Calculations on A15 Mo3Sn [Pm-3n] (-3% biaxial strain in the (001) plane, other dimensions held) with HISS yield a lowest ω_opt(Γ) (< 0 if imaginary) of 120.4 cm-1.